| Crystal | Symmetry | System | Method | Remark | Result |
|---|---|---|---|---|---|
| Mo | Im-3m, cubic | freestanding 0.63-nm-thick (100)-oriented thin film, 4 atomic layers, with 10.1 H atoms/nm² adsorbed in an ordered layer on the top face, 300 K, current along [001] | PBEsol on rescaled r²SCAN geometries | not checked against measurements; for the clean film: functionals differ widely on its moments | fraction of the adsorbate-free film's ballistic conductance along the same lattice direction 0.813 |
| ScNiAl2 | Cmcm, orthorhombic | (110) top surface, current along [1-10], single crystal with fully diffuse surfaces | r²SCAN + a Boltzmann size-effect model | not checked against measurements; its bulk resistivity comes from a calculation that missed its lab check | ρ(295 K) of a square wire, w = h = 5 nm 46.3 micro-ohm cm; ρ(295 K) of a square wire, w = h = 10 nm 32.9 micro-ohm cm; ρ(295 K) of a square wire, w = h = 20 nm 26.0 micro-ohm cm |
| Si2N• center near the Si2N2O/Si(001) interface | - | 0.9 Å into the amorphous Si2N2O from interface 1, total charge +1, reaction: N-H + H in a bond of the channel → bare N + H2 | r2SCAN | one path at one site in one model; a route with other bond changes is lower; an end point may not be fully relaxed; more than one step, with one saddle converged; only H's modes are counted; not checked against measurements | zero-point vibrational energy (ZPVE) correction to the forward barrier height, with H -0.165 eV; zero-point energy of the transition state minus that of the reactant state, with deuterium -0.117 eV; change in reverse barrier height due to zero-point energy, H case -0.033 eV; ΔZPE of the reverse barrier with deuterium -0.023 eV; reaction-energy shift from zero-point motion for ¹H -0.132 eV; change in reaction energy due to zero-point energy, deuterated -0.093 eV |
| gaseous TiCp(NMe2) | - | name: (cyclopentadienyl)(dimethylamido)titanium | binary-encounter-Bethe (BEB) theory on Hartree-Fock orbitals with an ωB97M-V threshold | not checked against measurements; Hartree-Fock's electronic state may differ from DFT's | total electron impact ionisation cross-section at 50 eV 21.6 Å²; total electron impact ionisation cross-section at 70 eV 22.8 Å²; total electron impact ionisation cross-section at 100 eV 22.2 Å²; total electron impact ionisation cross-section at 200 eV 17.7 Å²; total electron impact ionisation cross-section at 500 eV 10.5 Å²; total electron impact ionisation cross-section at 1000 eV 6.35 Å² |
| diamond (C) | - | single vacancy (V_C), charge -1, spin 3/2, about Td symmetry, nucleus: C with 4 C at 1.50 to 1.55 Å, 1.5 Å from the atom with the most spin, mean of 12 alike | HSE06 | - | isotropic ¹³C hyperfine coupling constant -5.90 MHz; dipolar ¹³C hyperfine coupling constant T (A∥ = a_iso + 2T) 0.75 MHz; local spin population from Voronoi analysis 0.000 electrons; s-orbital spin population in the atom's PAW sphere -0.003 electrons; PAW-sphere p spin population of the atom -0.010 electrons |
| solid Zn2(C10H24N3O)2(Me)2 (C10H24N3O has SMILES CN(C)CC([O-])(CN(C)C)CN(C)C) | - | molecular crystal, space group P21/c, 2 formula units per primitive cell | r²SCAN+rVV10//rev-vdW-DF2 | the same calculation in rev-vdW-DF2 missed its lab check on differences between like compounds; melting and decomposition are ignored | base-10 logarithm of the vapor pressure in Pa at 25 °C -10.5; base-10 logarithm of the vapor pressure in Pa at 125 °C -3.0; base-10 logarithm of the vapor pressure in Pa at 175 °C -0.5; base-10 logarithm of the vapor pressure in Pa at 225 °C 1.5; T_sub(P_vap = 1 Torr) 518 K |
| a vacancy of Sn in free-standing monolayer SnSe (puckered) | - | - | r²SCAN+rVV10 | depends on the cell's size; one charge is never the lowest in HSE06 (negative U); such values missed their lab check | (0/-1) CTL above the VBM 0.34 eV; (0/-1) CTL below the CBM 1.05 eV; vacuum-referenced (0/-1) charge transition level -4.31 eV |
| *N(CH3)3 → *CH3N(CH2)CH3 + *H on the Al/Co-terminated CoAl(110) facet | - | - | optB88-vdW//rev-vdW-DF2 | the same calculation in rev-vdW-DF2 missed its lab check | activation energy from the adsorbed reactant 0.69 eV; transition-state level on the energy profile, with the gas-phase reactant as zero -0.33 eV |
| GaAs | F-43m | interstitial H at the As core of the 30° Shockley partial, Burgers vector 1/6⟨112⟩, line along ⟨110⟩, glide plane (111), core structure: glide set, with its core atoms paired along the line, one defect per 16.0 Å of line | r2SCAN | not checked against measurements | bulk defect level (+1/-1) above Ev 0.70 eV |
| bare Ru(0001) surface | - | O atom (bonded to Ru) of intact adsorbed RuO4, coverage 0.99 per nm² | PBEsol ΔSCF on r²SCAN+rVV10 geometries | not checked against measurements; partly dissociated, with a bond stretched by over 18%; at best metastable, as a reacted form is lower | ΔEB(O 1s) relative to Ru-bonded O in RuO4 gas with the surface's pre-adsorption work function added -4.77 eV |
| amorphous InGaZnO4 (cooled at 3 K/ps) | - | O atom (bonded to 3 Ga at 1.80 to 1.97 Å), defect-free, quenched sample 1 | r²SCAN with semicore states | such values missed their lab check; a learned potential made the glass | ¹⁷O C_Q 4.90 MHz |
| the gas-phase dissociative ionization e⁻ + AlMe2(O2CH) → AlMe2 + O2CH⁺ (rearranged) + 2 e⁻ | - | - | ωB97M-V//ωB97X-D3(BJ) | not checked against measurements | thermochemical threshold Eth(0 K) 13.59 eV |
| gas-phase reaction Cu(acac)(SMe2) → Cu(acac) + Me2S | - | acac: acetylacetonato | a collision-limit estimate on CCSD(T)//PBE0-D3(BJ) | not checked against measurements | log10 of an upper bound on the high-pressure rate constant in s⁻¹ at 200 °C 3.9; log10 of an upper bound on the high-pressure rate constant in s⁻¹ at 300 °C 6.4; log10 of an upper bound on the high-pressure rate constant in s⁻¹ at 400 °C 8.1 |
| Al3YN4 | Cm, monoclinic | magnesium at the aluminum position (Mg_Al), an ordered alloy, on the 2a site with 4 N neighbours at a mean 1.95 Å, with the pure elements as reservoirs | r²SCAN with HSE06 band edges | not checked against measurements | energy of defect formation with the Fermi level at the gap centre 1.51 eV; defect charge state q (EF at midgap) -1 e |
| wurtzite-structure GaN containing 4.17 at.% magnesium and 4.17 at.% silicon relative to total cations | - | stress-free, one quasi-random Ga44Mg2Si2N48 cell | HSE06 | this method missed its lab check | calculated band gap (counting any defect levels) 3.27 eV |
| substrate-free Hf0.5Zr0.5O2 film 6 cation layers thick, cut parallel to the (100) plane of the antipolar Pbca crystal | - | indexed on a 10.0 × 5.2 × 5.1 Å cell, Hf and Zr in alternate planes, with 1 × (O replaced by 2 F) on each face per 27 Å² cell | r²SCAN on r²SCAN+rVV10 geometries | not checked against measurements | γ_surf (mean of both faces, relative to the crystal and free HF and H2O at 0 K) 0.37 J/m2; excess energy over the bulk monoclinic (P21/c) polymorph and free HF and H2O molecules at 0 K 144.1 meV per cation; energy of the uncleaved crystal above the bulk monoclinic phase (space group P21/c) 40.9 meV per cation; surface reaction energy for HF on the bare film, per O swapped for 2 F with H2O eliminated (negative if downhill) -2.667 eV; absolute difference in E_vac between the top and bottom surfaces 0.00 eV |
| gaseous RhMe(CO)4⁺ | - | doublet, cation of: tetracarbonyl(methyl)rhodium | ωB97X-D3(BJ) | - | Hirshfeld atomic charge of Rh 0.38 e; Hirshfeld charge of the methyl ligand -0.04 e; minimum Hirshfeld fragment charge of one carbonyl ligand 0.15 e; most positive Hirshfeld fragment charge of any coordinated CO 0.17 e; integrated spin density on the Rh atom (Hirshfeld partitioning) 0.75; Hirshfeld spin population of the methyl group 0.03 |
| gas-phase ion-pair formation e⁻ + SnH3(SiMe3) → SnH2(SiMe3)⁺ + H⁻ + e⁻ | - | - | B2GP-PLYP-D3(BJ)//ωB97X-D3(BJ) | not checked against measurements | thermochemical threshold Eth(0 K) 9.11 eV |
| free-standing (001) slab of polar orthorhombic (Pca21) ZrO2 with 8 cation layers | - | polar axis c, with 1 × (OH⁻ added on the positive face and H⁺ added on the negative face) per 27 Å² cell | r²SCAN+rVV10 | not checked against measurements | fraction of the bulk polar displacement present at the slab centre, along the bulk polar direction 109 %; magnitude of the in-plane cation off-centering relative to the anions at the slab center 0.004 Å; mid-slab polar offset of cations from anions in the direction of the positive surface 0.315 Å |
| amorphous SiN:H network in which H makes up 20% of the atoms (Si44N62H26 cell) | - | reaction Si-N + H2O → Si-OH + H-N of one molecule with one Si-N bond, at one 1.79 Å bond picked for a low transition state and for a low product, with the attacked Si bonded to 1 H and 3 N, and the leaving N to 1 H and 2 Si at angles of 109° and 136° to the bond | rev-vdW-DF2 on r²SCAN+rVV10 geometries | the same calculation in r2SCAN+rVV10 missed its lab check on reaction energies; the glass is a bond-switching model; includes a lasting rearrangement of the glass | overall reaction energy from the free gas molecule and guest-free glass to the product (negative if downhill) -1.27 eV |
| the gas-phase dissociation SbHMe2 → SbMe2 + H | - | - | PBE0-D3(BJ)//ωB97X-D3(BJ) | not checked against measurements | D_0 2.71 eV |
| oxygen-vacancy–hydrogen complex near the interface of an amorphous Al2O3 film on amorphous InGaZnO4 | - | 2.0 Å into the amorphous Al2O3 from interface 2 | HSE06 | one site in one model; a lower structure may be missing; the passivant doesn't stay bonded at the defect; a nearby site is lower; a lower state of another sort isn't counted; includes a wider rearrangement of the stack; not checked against measurements | binding energy of H relative to interstitial H at 5.2 Å into the amorphous Al2O3, positive for bound, EF at the a-InGaZnO4 VBM 0.05 eV; binding energy (positive if bound) relative to interstitial H 5.2 Å into the amorphous Al2O3, Fermi level at mid-gap of amorphous InGaZnO4 0.05 eV; Eb (positive if bound) vs. interstitial H 5.2 Å into amorphous Al2O3, EF at the conduction band minimum of amorphous InGaZnO4 0.05 eV |
| Si dangling bond (two O neighbors and one Si neighbor) near the interface between SiO2 and Si0.75Ge0.25(110) pseudomorphically strained to Si | - | 1.4 Å into the amorphous SiO2 from interface 1, total charge 0, reaction: Si-H → bare Si + H on a nearby anion | r2SCAN | one path at one site in one model; the same calculation in HSE06 missed its lab check | activation energy of the forward reaction 3.39 eV; activation energy of the reverse reaction 0.84 eV; reaction energy ΔEr (EFS − EIS) 2.56 eV |
| alpha-quartz SiO2 | P3_221, trigonal | complex formed by nitrogen at the oxygen position and nitrogen at the oxygen position (N_O–N_O), charge -1, spin 1/2, about C1 symmetry, nucleus: O with 2 Si at 1.59 to 1.65 Å, 2.73 Å from the atom with the most spin | PBEsol on HSE06 geometries | HSE06, which gave the structure, may spread the hole too far | ¹⁷O hyperfine coupling (Axx + Ayy + Azz)/3 3.01 MHz; anisotropic ¹⁷O hyperfine coupling constant b (A∥ = a + 2b) -1.67 MHz; oxygen-17 quadrupole coupling constant (QCC) -4.68 MHz; local spin population from Voronoi analysis 0.007 electrons |
| monoclinic (P21/c) Hf0.5Zr0.5O2 with Ca on 3.12% of the cation sites and compensating vacancies on 1.56% of the O sites | - | stress-free, one quasi-random Zr16Hf15CaO63 cell | r²SCAN+rVV10 | - | average Born effective charge of Ca 2.54 e; average Born effective charge of Hf 5.15 e; average Born effective charge of Zr 5.23 e; average Born effective charge of O -2.59 e |
| solid Ti(C14H18)(Me)2 (C14H18 has SMILES CC1=C(C)C2=C(C)C(C)=C(C)C2=C1C) | - | molecular crystal, space group P21/c, 4 formula units per primitive cell | PBE0-D4//rev-vdW-DF2 | the same calculation in rev-vdW-DF2 missed its lab check on differences between like compounds | electronic energy change on sublimation (no vibrational terms) 88.3 kJ/mol; sublimation enthalpy at 298 K, estimated as the static lattice energy magnitude minus 2RT 83.4 kJ/mol; D4 London dispersion contribution to the sublimation energy (no vibrations) 97.1 kJ/mol |
| the second transition state in the aqueous cleavage of the Si-O bond of Si(OH)2F-OSi(OH)3 (a cluster model of SiO2) by OH⁻ | - | 4 further explicit waters, etchant at 1 mol/L, associative path; at this point: Si-O breaks | B3LYP-D4/C-PCM | - | length of the Si–O bond to the leaving group 2.294 Å; abs(ν_imag) 148 cm^-1 |
| amorphous-state AlF3 | - | top Al atom (originally bonded to 5 F) carrying 1 Br (the surface has 1 F fewer), 1.39 nm² cell | r²SCAN+rVV10 | one site of one small amorphous model | Bader atomic charge of Al 2.59 e; distance the Al atom is displaced outwards 0.03 Å; bond length from the Al atom to its nearest bonded surface atom 1.80 Å; residual coordination number of the Al atom to the surface 4 |
| hydroxylated wurtzite ZnO(0001) with a bridging OH density of 5.6 × 10¹⁴ cm⁻² | - | O atom (bonded to Mo, and to Zn of the surface) of intact adsorbed MoO2Cl2, coverage 0.92 per nm² | PBEsol ΔSCF on r²SCAN+rVV10 geometries | its lab check passed, but had no case like this; the slab has an unscreened polarization field; partly dissociated, with a bond stretched by over 18%; the slab's own field lowers the top's lines by roughly 0.2 eV against the substrate's; a bond of the surface opens | EB(O 1s) (adsorbate-free surface E_vac = 0, calibrated to one experimental line) 534.01 eV; oxygen 1s core-electron binding energy shift (ΔCEBE) from the same level in the substrate 0.48 eV |
| dissociation of adsorbed AlH2F into AlHF* and H* on Al-terminated Al3Ta(110) | - | - | RPBE//rev-vdW-DF2 | this method puts whole depositions too far uphill | ΔE_rxn (species adsorbed separately) 0.66 eV |
| amorphous In-Ga oxide (In:Ga = 1:2) | - | O atom (of a hydroxyl; neighbours Ga at 1.87 Å (which has 5 O), In at 2.18 Å (6 O); H at 0.984 Å; 0.98 Å from the defect) at interstitial H (charge +1; as a hydroxyl; nearest metals Ga at 2.5 Å, Ga at 2.6 Å, In at 2.7 Å, Ga at 2.7 Å and In at 2.9 Å) | r2SCAN | such values missed their lab check; a learned potential made the glass; includes a lasting rearrangement of the glass | ¹⁷O C_Q 6.59 MHz; asymmetry parameter of the nuclear quadrupole interaction 0.38 |
| ion-pair process e⁻ + BH(OH2) → [BH]⁻ + [H2O]⁺ + e⁻ (gas phase) | - | - | PBE0-D3(BJ)//ωB97X-D3(BJ) | not checked against measurements; a structure keeps a stray imaginary mode; the neutral has a lower form | thermochemical threshold Eth(0 K) 12.50 eV |